DFT results

When Cu(dmap)2 adsorbed on Al/Cu-terminated θ-CuAl2(101) (dmap: 1-dimethylamino-2-propoxide) is calculated with detailed balance with unit sticking on rev-vdW-DF2 (remark: this method missed its lab check on binding energies; a bond is so stretched that an adsorbate may be little more than its pieces; some starts fell apart, so it may be short-lived), the log10 of the desorption rate constant in s⁻¹ (200 °C) is -24.9, the log10 of the desorption rate constant in s⁻¹ (300 °C) is -17.5 and the log10 of the desorption rate constant in s⁻¹ (400 °C) is -12.3.

We ran LAK on r2SCAN geometries on a Ga atom (bonded to 4 O; 3.87 Å from the defect) at an O vacancy (charge 0; the missing O was bonded to 3 Ga; nearest metals Ga at 1.5 Å, Ga at 1.6 Å, Ga at 2.8 Å, Ga at 3.1 Å and Ga at 3.7 Å) in a-GaZnO (Ga:Zn = 5:1) (remark: such values missed their lab check; a learned potential made the glass) and found that its quadrupole coupling C_Q of ⁷¹Ga is -34.3 MHz.

We ran DD-PBE0 on HSE06 geometries on Y at the Al position paired with Ga at the Al position (YAl–GaAl) in alpha-Al2O3 in No. 167 (charge state -1, total spin 1/2, approximate point group C1) (remark: this charge is never the stable one) and found that its net spin on all the Al atoms is 0.03 electrons, its net spin on all the Ga atoms is 0.42 electrons, its net spin on all the O atoms is 0.48 electrons and its net spin on all the Y atoms is 0.07 electrons.

We ran PBEsol on rescaled r2SCAN geometries on carbon trapped by the nitrogen vacancy in Ta4N5 in No. 87 (minimum-energy N site, C bound to 5 Ta, vacancy formation energy included, C source diamond, removed N relative to the element) (remark: not checked against measurements) and found that its solution energy (without zero-point energy) is 1.75 eV.